DFT results

Crystal  Space group  Functional  Result
AsBa4Te3  Pm-3m  LDA  D(E) averaged from about 0.2 eV below to about 0.2 eV above E_F 0.647 states/eV per atom
Sc3AuGa3Ge2  P-62m  HSE12s  calculated E_g 0.00 eV
KPN2  Fd-3m  DD-r²SCANH  calculated smallest direct gap 4.927 eV
Co2Ge2U  P4/mmm  PBEsol  bulk modulus B_0 161 GPa